{"compound": "CsRbCu2BrCl3", "space_group": "Cm", "method": "r²SCAN", "formation energy [eV atom⁻¹]": -1.37}
{"compound": "CdZn4Se4Te", "space_group": "R3m", "method": "LDA", "remark": "doubtful: it includes the strain energy of another functional's geometry", "formation energy [eV atom⁻¹]": -0.55}
{"compound": "PdAuIn4", "space_group": "P4/mmm", "method": "LDA", "remark": "doubtful: it includes the strain energy of another functional's geometry", "formation energy [eV atom⁻¹]": -0.36}
{"compound": "VNb", "space_group": "P4/nmm", "method": "MACE-MPA-0 (machine-learned potential)", "formation energy [eV atom⁻¹]": 0.04}
{"compound": "Sc3NbO", "space_group": "Pm-3m", "method": "MACE-MPA-0 (machine-learned potential)", "formation energy [eV atom⁻¹]": -1.15}
{"compound": "AlGa3Se2S2", "space_group": "Pm", "method": "rVV10", "formation energy [eV atom⁻¹]": -0.70}
{"compound": "ZnNiGaAl", "space_group": "P4mm", "method": "GGA-PBEsol", "formation energy [eV atom⁻¹]": -0.20}
{"compound": "Ta2Se5", "space_group": "C2/c", "method": "r²SCAN", "formation energy [eV atom⁻¹]": -0.66}